First-principles data

formula & symmetry & case & functional & remark & formation energy [eV] \\
\hline
F3 Pd1 Tl1 & Pm$\bar{3}$m & neutral F interstitial, 40-atom cell, from the pure elements & hybrid DFT (HSE06) & doubtful: it includes the strain energy of another functional's geometry & -0.43 \\
CdZn7S7Se & P3m1 & neutral O interstitial, 48-atom cell, from the pure elements & r2SCAN+D3(BJ) & - & -0.04 \\
Al4 As7 Ga1 In2 & R3m & neutral Ga interstitial, 42-atom cell, from the pure elements & OFR2 & doubtful: it includes the strain energy of another functional's geometry & 2.69 \\
In3 Ti1 & I4/mmm & neutral interstitial C atom, 36-atom cell, Ti-rich & hybrid DFT (HSE06) & doubtful: it includes the strain energy of another functional's geometry & 1.22 \\
Al1 Ti2 W1 & P4/mmm & neutral antisite W on the Ti sublattice, 32-atom cell, from the pure elements & MS-PBEl & doubtful: it includes the strain energy of another functional's geometry & 0.50 \\
Br6 Mn1 Na2 Pb1 & R3 & neutral Br monovacancy (site 1 of 2), 30-atom cell, from the pure elements & DFT (r2SCAN) & - & 3.50 \\
Al2 Cu3 Y1 & P6/mmm & neutral antisite Al on the Cu sublattice, 54-atom cell, from the pure elements & rMS-RPBEl & doubtful: it includes the strain energy of another functional's geometry & -0.04 \\
CaLaAgSe3 & P21/m & neutral Se vacancy (next to 1 Ag), 24-atom cell, from the pure elements & optB88-vdW & - & 3.17 \\
CaHf3N4 & P63/mmc & neutral N interstitial, 48-atom cell, from the pure elements & DFT (r2SCAN) & - & 2.32 \\
As3 Ga5 In2 P4 & Cm & neutral P monovacancy (site 3 of 4), 28-atom cell, from the pure elements & DFT-PBEsol & - & 3.37 \\
Ge2 Ir1 Ni3 & Pmc2$_{1}$ & neutral Ni monovacancy (4-fold site), 24-atom cell, from the pure elements & SevenNet-0 (machine-learned potential) & - & 0.55 \\
Ag2 Ca1 Si2 & I4/mmm & neutral interstitial O atom, 25-atom cell, from the pure elements & DFT-PBEsol & - & -2.19 \\